Hf3CN2 (P-3m1) by PET-OMAD-S (machine-learned potential) -> frequency of the lowest Γ-point optical mode (negative values denote imaginary frequencies) 102.9 cm-1
Sc3In2N5 (I4/mmm) by PET-MAD-S 1.6 (machine-learned potential) -> frequency of the lowest Γ-point optical mode (negative values denote imaginary frequencies) 99.71 cm-1
CrMnTe₂ (P4/mmm) by PET-OMat-S (machine-learned potential) -> frequency of the lowest Γ-point optical mode (negative values denote imaginary frequencies) 44.89 cm-1
ZnSiS₃ (Cc) by MACE-MPA-0 (machine-learned potential) -> frequency of the lowest Γ-point optical mode (negative values denote imaginary frequencies) 70.75 cm-1
HfSnS₄ (Imma) by MACE-MPA-0 (machine-learned potential) -> frequency of the lowest Γ-point optical mode (negative values denote imaginary frequencies) 48.03 cm-1
IrRh₂Al₃ (C2/m) by DFT (PBEsol) -> frequency of the lowest Γ-point optical mode (negative values denote imaginary frequencies) 117.6 cm-1
CoCu (P6̄m2) by MEAM (force field) -> frequency of the lowest Γ-point optical mode (negative values denote imaginary frequencies) 128.6 cm-1
In₅GaAs₆ (Cm) by DFT (PBE) -> frequency of the lowest Γ-point optical mode (negative values denote imaginary frequencies) 43.66 cm-1
HfWN₂ (P6̄m2) by MACE-MPA-0 (machine-learned potential) -> frequency of the lowest Γ-point optical mode (negative values denote imaginary frequencies) 87.18 cm-1
MnFeGe₂ (P2₁) by PET-OMat-S (machine-learned potential) -> frequency of the lowest Γ-point optical mode (negative values denote imaginary frequencies) 118.0 cm-1
TaNbN2 (P-6m2) by DFT (PBEsol) -> frequency of the lowest Γ-point optical mode (negative values denote imaginary frequencies) 183.9 cm-1
Pt₂Pd₃ (C2/m) by MACE-MPA-0 (machine-learned potential) -> frequency of the lowest Γ-point optical mode (negative values denote imaginary frequencies) 85.19 cm-1
TiNbRu₄Al₂ (R3̄m) by PET-OMat-S (machine-learned potential) -> frequency of the lowest Γ-point optical mode (negative values denote imaginary frequencies) 129.2 cm-1
CrCS (Pmn2₁) by DFT-LDA -> frequency of the lowest Γ-point optical mode (negative values denote imaginary frequencies) 75.81 cm-1
CaCoNiAs₂ (I4̄m2) by MACE-MPA-0 (machine-learned potential) -> frequency of the lowest Γ-point optical mode (negative values denote imaginary frequencies) 56.89 cm-1
TaNbP2 (Pc) by MACE-MPA-0 (machine-learned potential) -> frequency of the lowest Γ-point optical mode (negative values denote imaginary frequencies) 97.81 cm-1